Simulation summary

With DFT (r2SCAN), we obtain for NbLiF6 in R-3 an ε_elec from r2SCAN of 2.30.

Calculations on PdRhLu2 in Fm-3m with DFT (r2SCAN) yield an electrical resistivity at 300 K of 6.8 μΩ·cm.

With strained cells' stresses (r2SCAN), we obtain for Be4ZnS5 in Cmc2_1 (temperature: 300, bands: hse06, carriers: holes, doping: 19) a longitudinal (P-wave) modulus fed into AMSET of 172 GPa.

Experiment gives PI3 (P63) a formation enthalpy of -10.9 kcal/mol, or -0.118 eV/atom (298 K, relative to white phosphorus). With r2SCAN+rVV10, we obtain for PI3 in P6_3 a heat of formation of -0.05 eV per atom.

Calculations on Co2LuSi2 in I4/mmm with DFT (r2SCAN) yield a heat of formation of -0.75 eV per atom.

Calculations on WS4 in C2 with r2SCAN+D4 yield a volume per atom of 21.0 Å³ per atom.

With DFT (r2SCAN), we obtain for PbHf3 in I4/mmm an electrical resistivity at 300 K of 38.2 μΩ·cm.

With DFT (r2SCAN), we obtain for vaterite CaCO3 (Ama2 model) a maximum thickness-extensional electromechanical coupling k_t² of 9.0 %, a maximum longitudinal piezoelectric strain coefficient of 13.7 pC/N, a piezoelectric coefficient e33 along the direction of its maximum of 0.95 C/m2, a maximum longitudinal piezoelectric voltage coefficient of 134.9 mV m/N, a hydrostatic piezoelectric charge coefficient of 8.4 pC/N and a largest shear piezoelectric strain constant of 16.5 pC/N.